[r²SCAN] SrLaMgRuO6 (Pc), (010) surface: E_vac − E_VBM = 5.02 eV
[r²SCAN] (131) SrCa5O6 surface (C2/m, monoclinic): E_vac − E_VBM = 4.11 eV
[r²SCAN] (0001) Bi2Ge2Se5 surface (P-3m1, trigonal): E_vac − E_VBM = 5.62 eV
[r²SCAN] (10-10) Cs3AuO surface (P6_3/mmc, hexagonal): E_vac − E_VBM = 2.98 eV
[r²SCAN] LiRhGeO4 (Imma), (101) surface: E_vac − E_VBM = 5.50 eV
[r²SCAN] (0001) Sr4Ta2O9 surface (P-3c1, trigonal): E_vac − E_VBM = 2.72 eV
[r2SCAN+rVV10] (010) CsNdCdTe3 surface (Cmcm, orthorhombic) (remark: 4f levels left out): E_vac − E_VBM = 3.09 eV
[r²SCAN] (0001) CsNdO2 surface (P6_3/mmc, hexagonal) (remark: 4f levels left out): E_vac − E_VBM = 2.21 eV
[r2SCAN+rVV10] (10-1) Bi2ScS4Br surface (P2_1/m, monoclinic): E_vac − E_VBM = 6.51 eV
[r2SCAN+rVV10] (110) Ga2TeS2 surface (I4_1md, tetragonal): E_vac − E_VBM = 5.72 eV
[r²SCAN] (11-20) MgCdSeS surface (P3m1, trigonal): E_vac − E_VBM = 6.11 eV
[r2SCAN+rVV10] (0001) GaS surface (R-3m, rhombohedral): E_vac − E_VBM = 6.13 eV; vs lab value: GaS (P63/mmc): ionisation energy = 6.5 eV
[r²SCAN] (0001) RbK2Ho(PO4)2 surface (P-3m1, trigonal) (remark: 4f levels left out): E_vac − E_VBM = 5.63 eV
[r²SCAN] (230) Ca2InSbN4 surface (Pmn2_1, orthorhombic): E_vac − E_VBM = 4.00 eV
[r²SCAN] LuO(OH) (P21/m), (001) surface: E_vac − E_VBM = 4.56 eV
[r²SCAN] (31-1) Ba2Zr3S8 surface (C2/m, monoclinic): E_vac − E_VBM = 5.91 eV
[r2SCAN+rVV10] antifluorite Rb2O (Fm-3m), (111) surface: E_vac − E_VBM = 1.78 eV
[r2SCAN+rVV10] (10-10) Sn3WO6 surface (P6_3, hexagonal): E_vac − E_VBM = 5.71 eV
[r2SCAN+U] (01-12) delafossite CuCrO2 surface: E_vac − E_VBM = 5.15 eV
[r²SCAN] tarbuttite (Zn2(PO4)(OH)), (001) slab: E_vac − E_VBM = 7.43 eV
[r2SCAN+rVV10] Cu2CdSiS4 (Pmn21), (010) surface: E_vac − E_VBM = 5.32 eV
[r2SCAN+rVV10] (22-1) CsNaZnTe2 surface (C2/c, monoclinic): E_vac − E_VBM = 4.46 eV
[r2SCAN+rVV10] (010) AgPtPS2 surface (Cmc2_1, orthorhombic): E_vac − E_VBM = 4.22 eV
[r2SCAN+rVV10] AgMg2AlS4 (Pmn21), (110) surface: E_vac − E_VBM = 6.20 eV
[r²SCAN] (0001) LaZnPO surface (R-3m, rhombohedral): E_vac − E_VBM = 4.88 eV
[r2SCAN+rVV10] CdAlSbSe (R3m), (11-20) surface: E_vac − E_VBM = 5.37 eV
[r²SCAN] (01-12) Sc4V2O9 surface (P-3c1, trigonal): E_vac − E_VBM = 3.46 eV
[r2SCAN+rVV10] (10-12) Sn3Te2Se surface (P-3m1, trigonal): E_vac − E_VBM = 4.15 eV
[r²SCAN] (001) Mn7(PO4)6 surface (P-1, triclinic): E_vac − E_VBM = 5.83 eV
[r²SCAN] (120) GaAl4Sb5 surface (I-4, tetragonal): E_vac − E_VBM = 5.01 eV
[r2SCAN+rVV10] (110) zinc-blende GaN surface (F-43m, cubic): E_vac − E_VBM = 5.97 eV; vs lab value: GaN (P63mc): ionisation energy = 7.5 eV (p-type; sum of electron affinity and band gap)
[r²SCAN] (10-1) Sr2Cu2NpS5 surface (C2/m, monoclinic): E_vac − E_VBM = 5.09 eV